According to HSE06, on the structure from r2SCAN, of the electrons alone, at long wavelengths, monoclinic NaRhGeO4 (P21/m) has a refractive index from the HSE06 hybrid functional of 1.945 and a HSE06 birefringence of 0.556. According to HSE06, on the structure from r2SCAN+rVV10, of the electrons alone, at long wavelengths, triclinic Sr2B6O11 (P-1) has a refractive index from the HSE06 hybrid functional of 1.548 and a HSE06 birefringence of 0.160. At the HSE06, on the structure from r2SCANh, of the electrons alone, at long wavelengths level, LiNbO3-type ZnTiO3 (R3c) shows a refractive index from the HSE06 hybrid functional of 2.227 and a HSE06 birefringence of 0.128. At the HSE06, on the structure from r2SCANh, of the electrons alone, at long wavelengths level, TiO2-II (Pbcn) shows a refractive index from the HSE06 hybrid functional of 2.431 and a HSE06 birefringence of 0.199. When TiO2 (phase not stated) is measured, the refractive index is 2.71 (average index). When TiO2 (rutile, P42/mnm) is measured, the size of the birefringence is 0.287 (mean value). At the HSE06, on the structure from r2SCAN, of the electrons alone, at long wavelengths level, cubic Na4Eu(CN2)3 (Im-3m) shows a refractive index from the HSE06 hybrid functional of 1.838 and a HSE06 birefringence of 0.000. At the HSE06, on the structure from r2SCAN0, of the electrons alone, at long wavelengths level, GeSiB2As4O13 (P1) shows a refractive index from the HSE06 hybrid functional of 1.626 and a HSE06 birefringence of 0.134.